Compound	System	Theory	Remark	Electron-impact ionization rate constant (Maxwellian EEDF, T_e = 2 eV) [m³/s]	Electron-impact ionization rate constant (Maxwellian EEDF, T_e = 3 eV) [m³/s]	Electron-impact ionization rate constant (Maxwellian EEDF, T_e = 5 eV) [m³/s]	Electron-impact ionization rate constant (Maxwellian EEDF, T_e = 10 eV) [m³/s]
gaseous In(SiH3)	name: (silyl)indium	binary-encounter-Bethe (BEB) theory on G0W0 levels//ωB97X-D3(BJ)	not checked against measurements	1.1e-15	5.6e-15	2.5e-14	9.7e-14
gaseous Zr(OMe)4(NHMe2)	name: (dimethylamine)tetramethoxozirconium	binary-encounter-Bethe (BEB) theory on G0W0 levels//ωB97X-D3(BJ)	not checked against measurements	8.4e-16	6.7e-15	4.3e-14	2.3e-13
gaseous Ti(OMe)3(SMe)	name: (methanethiolato)trimethoxotitanium	binary-encounter-Bethe (BEB) theory on G0W0 levels//ωB97X-D3(BJ)	not checked against measurements	8.6e-16	6.2e-15	3.7e-14	1.8e-13
gaseous HfCp2(OMe)	name: bis(cyclopentadienyl)(methoxo)hafnium	binary-encounter-Bethe (BEB) theory on G0W0 levels//ωB97X-D3(BJ)	not checked against measurements	3e-15	1.4e-14	6.6e-14	2.8e-13